At the MS1 level, Nb₂Mg₂S₇ (No. 12) shows a V/N of 25.1 Å³/atom.